{"compound": "Na5Hf2F13", "space_group": "C2/m", "method": "r2SCAN", "electronic part of the relative permittivity (εel)": 2.02, "minimum optical vibrational frequency [cm⁻¹]": 53, "wavenumber of the highest vibrational mode at the Brillouin zone center with TO–LO splitting [cm⁻¹]": 596, "greatest of the three principal refractive indices": 1.43, "maximum principal value of the hafnium Born effective charge tensor [e]": 4.41}
{"compound": "TlTaCl6", "space_group": "C2/c", "method": "r2SCAN", "electronic part of the relative permittivity (εel)": 4.05}
{"compound": "Tl2HgBr4", "space_group": "P4/mmm", "method": "r2SCAN", "electronic part of the relative permittivity (εel)": 5.39, "frequency of the lowest-lying optic mode at the zone centre [cm⁻¹]": 14, "wavenumber of the highest vibrational mode at the Brillouin zone center with TO–LO splitting [cm⁻¹]": 207, "average frequency of the IR-active modes [cm⁻¹]": 25}
{"compound": "GaBr2O4(ClO2)", "space_group": "P1", "method": "r2SCAN", "electronic part of the relative permittivity (εel)": 2.93, "frequency of the lowest-lying optic mode at the zone centre [cm⁻¹]": 68, "wavenumber of the highest vibrational mode at the Brillouin zone center with TO–LO splitting [cm⁻¹]": 850}
{"compound": "Sr2GeO4", "space_group": "Pna21", "method": "r2SCAN", "electronic part of the relative permittivity (εel)": 3.21, "frequency of the lowest-lying optic mode at the zone centre [cm⁻¹]": 55, "wavenumber of the highest vibrational mode at the Brillouin zone center with TO–LO splitting [cm⁻¹]": 825, "average frequency of the IR-active modes [cm⁻¹]": 144}
{"compound": "KNaLuF5", "space_group": "C2/m", "method": "r2SCAN", "electronic part of the relative permittivity (εel)": 2.05}
{"compound": "Sr2BiTaO6", "space_group": "C2/m", "method": "r2SCAN", "electronic part of the relative permittivity (εel)": 5.00, "frequency of the lowest-lying optic mode at the zone centre [cm⁻¹]": 23, "wavenumber of the highest vibrational mode at the Brillouin zone center with TO–LO splitting [cm⁻¹]": 768}
{"compound": "TlHgBr3", "space_group": "P4/mmm", "method": "r2SCAN", "electronic part of the relative permittivity (εel)": 5.50}
{"compound": "RaCaPb2F8", "space_group": "P4/mmm", "method": "r2SCAN", "electronic part of the relative permittivity (εel)": 2.73, "minimum optical vibrational frequency [cm⁻¹]": 51, "highest phonon frequency [cm⁻¹]": 361}
{"compound": "BaThN2", "space_group": "P6_3/mmc", "method": "r2SCAN", "electronic part of the relative permittivity (εel)": 7.89, "frequency of the lowest-lying optic mode at the zone centre [cm⁻¹]": 39, "wavenumber of the highest vibrational mode at the Brillouin zone center with TO–LO splitting [cm⁻¹]": 497, "average frequency of the IR-active modes [cm⁻¹]": 147}
{"compound": "Sr3Hf3O6(BO3)2", "space_group": "P-62m", "method": "r2SCAN", "electronic part of the relative permittivity (εel)": 3.48, "frequency of the lowest-lying optic mode at the zone centre [cm⁻¹]": 22, "wavenumber of the highest vibrational mode at the Brillouin zone center with TO–LO splitting [cm⁻¹]": 1407, "average frequency of the IR-active modes [cm⁻¹]": 126}
{"compound": "HfBr2Cl2", "space_group": "P2/c", "method": "r2SCAN", "electronic part of the relative permittivity (εel)": 3.42}
{"compound": "SrZrN2", "space_group": "P6_3/mmc", "method": "r2SCAN", "electronic part of the relative permittivity (εel)": 8.70, "minimum optical vibrational frequency [cm⁻¹]": 68, "wavenumber of the highest vibrational mode at the Brillouin zone center with TO–LO splitting [cm⁻¹]": 605, "greatest of the three principal refractive indices": 2.97, "maximum principal value of the zirconium Born effective charge tensor [e]": 6.36}
{"compound": "BiO(HCO2)", "space_group": "P2_1/m", "method": "r2SCAN", "electronic part of the relative permittivity (εel)": 4.06, "frequency of the lowest-lying optic mode at the zone centre [cm⁻¹]": -100, "wavenumber of the highest vibrational mode at the Brillouin zone center with TO–LO splitting [cm⁻¹]": 3083}
{"compound": "Al2O3", "space_group": "Cmc2_1", "experiment": "Al2O3 (R-3c): electronic permittivity 3.1 (single crystal, 300 K)", "method": "r2SCAN", "electronic part of the relative permittivity (εel)": 3.03, "minimum optical vibrational frequency [cm⁻¹]": 111, "wavenumber of the highest vibrational mode at the Brillouin zone center with TO–LO splitting [cm⁻¹]": 978, "polar coupling factor 1/ε(∞) − 1/ε(0)": 0.254}
{"compound": "KSbO2", "space_group": "C2/c", "method": "r2SCAN", "electronic part of the relative permittivity (εel)": 3.54, "frequency of the lowest-lying optic mode at the zone centre [cm⁻¹]": 67, "wavenumber of the highest vibrational mode at the Brillouin zone center with TO–LO splitting [cm⁻¹]": 656}
{"compound": "Tl2CdSnTe4", "space_group": "I-42m", "method": "r2SCAN", "electronic part of the relative permittivity (εel)": 11.74}
{"compound": "NaLiSO4", "space_group": "I-4", "method": "r2SCAN", "electronic part of the relative permittivity (εel)": 2.07, "minimum optical vibrational frequency [cm⁻¹]": 108, "wavenumber of the highest vibrational mode at the Brillouin zone center with TO–LO splitting [cm⁻¹]": 1200, "polar coupling factor 1/ε(∞) − 1/ε(0)": 0.256}
{"compound": "AcTaSiO6", "space_group": "P312", "method": "r2SCAN", "electronic part of the relative permittivity (εel)": 3.73, "frequency of the lowest-lying optic mode at the zone centre [cm⁻¹]": 100, "wavenumber of the highest vibrational mode at the Brillouin zone center with TO–LO splitting [cm⁻¹]": 794, "average frequency of the IR-active modes [cm⁻¹]": 132}
{"compound": "trirutile LiTaWO6", "method": "r2SCAN", "electronic part of the relative permittivity (εel)": 4.61, "frequency of the lowest-lying optic mode at the zone centre [cm⁻¹]": 70, "wavenumber of the highest vibrational mode at the Brillouin zone center with TO–LO splitting [cm⁻¹]": 986, "average frequency of the IR-active modes [cm⁻¹]": 137}
{"compound": "B4 MgS", "experiment": "MgS (rock-salt, Fm-3m): electronic permittivity 5.11", "method": "r2SCAN", "electronic part of the relative permittivity (εel)": 3.76, "frequency of the lowest-lying optic mode at the zone centre [cm⁻¹]": 92, "wavenumber of the highest vibrational mode at the Brillouin zone center with TO–LO splitting [cm⁻¹]": 435}
{"compound": "NaSnCl3", "space_group": "Pnma", "method": "r2SCAN", "electronic part of the relative permittivity (εel)": 3.60}
{"compound": "AgCd2InS4", "space_group": "Pmn2_1", "method": "r2SCAN", "electronic part of the relative permittivity (εel)": 5.86, "minimum optical vibrational frequency [cm⁻¹]": 34, "wavenumber of the highest vibrational mode at the Brillouin zone center with TO–LO splitting [cm⁻¹]": 334, "greatest of the three principal refractive indices": 2.43, "average In BEC [e]": 2.80}
{"compound": "PdSiS", "space_group": "Pca2_1", "method": "r2SCAN", "electronic part of the relative permittivity (εel)": 17.42, "frequency of the lowest-lying optic mode at the zone centre [cm⁻¹]": 131, "wavenumber of the highest vibrational mode at the Brillouin zone center with TO–LO splitting [cm⁻¹]": 476}
{"compound": "Bi4Re2O13", "space_group": "P2_1", "method": "r2SCAN", "electronic part of the relative permittivity (εel)": 4.14, "frequency of the lowest-lying optic mode at the zone centre [cm⁻¹]": 28, "wavenumber of the highest vibrational mode at the Brillouin zone center with TO–LO splitting [cm⁻¹]": 992}
{"compound": "TlCuZrSe3", "space_group": "Cmcm", "method": "r2SCAN", "electronic part of the relative permittivity (εel)": 11.95}
{"compound": "Te7O12F4", "space_group": "P1", "method": "r2SCAN", "electronic part of the relative permittivity (εel)": 4.08, "frequency of the lowest-lying optic mode at the zone centre [cm⁻¹]": 28, "wavenumber of the highest vibrational mode at the Brillouin zone center with TO–LO splitting [cm⁻¹]": 824, "smallest principal static dielectric constant": 11.89}
{"compound": "Lu3Al2F15", "space_group": "P2/c", "method": "r2SCAN", "electronic part of the relative permittivity (εel)": 1.92, "frequency of the lowest-lying optic mode at the zone centre [cm⁻¹]": 21, "wavenumber of the highest vibrational mode at the Brillouin zone center with TO–LO splitting [cm⁻¹]": 700}